crystal; space group; theory; result
Gd2Pd2O7 pyrochlore; -; r²SCAN shifted to the HSE06 gap; "refractive index at long wavelengths 2.63; electronic permittivity 6.90; refractive index at 589 nm 2.84; onset of direct absorption at 1 per μm 3.00 eV; calculated onset above band gap 0.57 eV; onset of direct absorption at 10 per μm 3.29 eV"
K2Pt; No. 225; r²SCAN shifted to the HSE06 gap; "refractive index at long wavelengths 2.29; electronic permittivity 5.27; refractive index at 589 nm 2.74; onset of direct absorption at 1 per μm 2.32 eV; calculated onset above band gap 0.07 eV; onset of direct absorption at 10 per μm 2.52 eV"
BaAu2Br8; No. 97; r²SCAN+rVV10 shifted to the HSE06 gap; "refractive index at long wavelengths 2.25; electronic permittivity 5.07; refractive index at 589 nm 2.79; birefringence at long wavelengths 0.279; birefringence at 589 nm 0.693; onset of direct absorption at 1 per μm 1.96 eV"
CuB4O7; Cmcm; r²SCAN shifted to the HSE06 gap; "refractive index at long wavelengths 1.75; electronic permittivity 3.06; refractive index at 589 nm 1.77; birefringence at long wavelengths 0.101; birefringence at 589 nm 0.117; Abbe number 57"
ScInS3; Cmc21; r²SCAN+rVV10 shifted to the HSE06 gap; "refractive index at long wavelengths 2.47; electronic permittivity 6.10; refractive index at 589 nm 2.64; birefringence at long wavelengths 0.195; birefringence at 589 nm 0.244; Abbe number 10"
KCuAsCl6; No. 5; r²SCAN+rVV10 shifted to the HSE06 gap; "refractive index at long wavelengths 1.92; electronic permittivity 3.69; refractive index at 589 nm 2.01; birefringence at long wavelengths 0.077; birefringence at 589 nm 0.105; onset of direct absorption at 1 per μm 2.39 eV"
NaLi2AsS4; No. 121; r²SCAN shifted to the HSE06 gap; "refractive index at long wavelengths 2.11; electronic permittivity 4.45; refractive index at 589 nm 2.20; birefringence at long wavelengths 0.042; birefringence at 589 nm 0.049; Abbe number 17"
KPbAsCl6; P312; r²SCAN+rVV10 shifted to the HSE06 gap; "refractive index at long wavelengths 1.97; electronic permittivity 3.87; refractive index at 589 nm 2.04; birefringence at long wavelengths 0.045; birefringence at 589 nm 0.052; Abbe number 17"